Calculated properties

HgZn4Se3Te2 (Imm2); DFT (PBEsol); hole mass (harmonic mean over directions): 0.119 m_e; shear modulus (Hill average): 22.87 GPa; Young's modulus (Hill average): 60.36 GPa; Poisson's ratio (Hill average): 0.320; longitudinal speed of sound in a polycrystal: 3.742 km/s
Cd4S2SeTe (Cm); DFT (r2SCAN); hole mass (harmonic mean over directions): 0.336 m_e; shear modulus (Hill average): 15.10 GPa; Young's modulus (Hill average): 41.23 GPa; Poisson's ratio (Hill average): 0.365; longitudinal speed of sound in a polycrystal: 3.685 km/s
CaNbNO₂ (I4cm); DFT (r2SCAN) (remark: doubtful); hole mass (harmonic mean over directions): 0.508 m_e
RbPtO₆Cl (P312); TASK (remark: doubtful); hole mass (harmonic mean over directions): 6.984 m_e
Mo3S4SeTe (Cm); GFN1-xTB (tight binding) (remark: doubtful: it relaxed to a cell whose proportions differ from the given one's by over 8%); hole mass (harmonic mean over directions): 1.134 m_e; shear modulus (Hill average): 41.57 GPa; Young's modulus (Hill average): 102.3 GPa; Poisson's ratio (Hill average): 0.231
MgWO4 (I41/a); hybrid DFT (HSE06) (remark: doubtful); hole mass (harmonic mean over directions): 1.704 m_e
In₂Ga₃P₄Sb (Cm); DFT (PBEsol); hole mass (harmonic mean over directions): 0.117 m_e; highest zone-centre vibration of the computed cell: 359.9 cm⁻¹; energy of mixing from In5P4Sb and Ga5P4Sb in the Cm structure: 8.162 meV/atom
MgCd₄Se₂Te₃ (R3m); AM05; hole mass (harmonic mean over directions): 0.215 m_e
Ga₃AlBP₅ (Imm2); DFT (r2SCAN); hole mass (harmonic mean over directions): 0.269 m_e
Cd₂SnGeBr₈ (P-1); r2SCAN+rVV10 (remark: doubtful); hole mass (harmonic mean over directions): 1.169 m_e
CsNaMg2P2 (P4mm); DFT (PBEsol); hole mass (harmonic mean over directions): 0.678 m_e; shear modulus (Hill average): 13.22 GPa; Young's modulus (Hill average): 33.40 GPa; elastic constant C11: 70.89 GPa; elastic constant C12: 3.99 GPa
AgH₃N₃C₃O₃Cl (R3m); AM05 (remark: doubtful); hole mass (harmonic mean over directions): 8.906 m_e